CSi3 (Pmn21) / r2SCAN / density of states within about 0.2 eV of the Fermi level 0.079 states/eV per atom
monoclinic ordered Sn₀.₅Ge₀.₅Se₂ (C2, #5), [100] axis strained uniaxially by -3% / vdW-DF2 / calculated smallest direct gap 0.603 eV
TiTaV2Ge2 (P4mm) / r2SCAN / resistivity from phonons at 300 K (in the basal plane) 19.51 μΩ cm / resistivity from phonons at 300 K (along c) 48.22 μΩ cm / electron-phonon coupling constant λ 0.295 / electrons' mean free path at 300 K 7.926 nm
tetragonal Al4 Ru1 Y5 (P4/mmm, #123) / PET-MAD-S 1.6 (machine-learned potential) / bulk modulus 67 GPa
ScZr3O (Pm-3m) / OFR2 / volume 18.5 Å³ per atom
CaO2 (Immm) / r2SCAN / lattice constant a 4.008 Å / lattice constant b 4.185 Å / lattice constant c 4.581 Å / density 3.115 g/cm³ / mean distance to the nearest neighbour 1.805 Å / shortest distance from Ca to its first shell of neighbours 2.410 Å [observed: CaO2 (I4/mmm): density 3.23 g/cm³]
rhombohedral C2 Cd1 Ni1 O6 (R-3, #148), ε_biax = +2% in the (0001) plane, all other strains zero / HSE06 / lowest optical phonon at the zone centre (negative if imaginary) 128.2 cm⁻¹
trigonal Al4 Y1 Zn1 (P-3m1, #164) / vdW-DF3-opt2 (remark: doubtful: it includes the strain energy of another functional's geometry) / formation energy -0.18 eV per atom
In4RhCu (I422) / MACE-MPA-0 (machine-learned potential) / lowest optical phonon at the zone centre (negative if imaginary) 70.54 cm⁻¹
tetragonal Ag2 Cd1 Ge1 S4 (I-42m, #121), uniaxially strained by +2% along [100], zero transverse strain / HSE06 / mean distance to the nearest neighbour 2.369 Å / shortest distance from S to its first shell of neighbours 2.241 Å / longest distance from S to its first shell of neighbours 2.590 Å
trigonal Al1 B1 Ga1 P3 (P3m1, #156), +0.75% equibiaxial strain in (0001) / GW (G0W0 from HSE06) / calculated smallest direct gap 2.168 eV
orthorhombic ordered Sc₀.₅Al₀.₅N (Pmm2, #25) / PBEsol (remark: doubtful) / mean lattice thermal conductivity at 300 K 10.12 W/(m K) / mean lattice thermal conductivity at 300 K with a single isotope of each element 10.12 W/(m K)
Ti5Fe (P4/mmm) / r2SCAN / formation energy -0.02 eV per atom
hexagonal Mg1 Ti5 (P-6m2, #187), 10 GPa / LAK / volume 17.1 Å³ per atom
tetragonal Ag1 Na2 Nb1 O4 (I-42m, #121) / PBEsol / elastic constant C13 47.01 GPa / elastic constant C33 75.94 GPa / elastic constant C44 20.02 GPa / Poisson's ratio (Hill average) 0.383 / longitudinal speed of sound in a polycrystal 4.282 km/s / transverse speed of sound in a polycrystal 1.865 km/s
tetragonal Bi2 Ca2 S1 Sr2 (I4/mmm, #139) / LDA / formation energy -1.37 eV per atom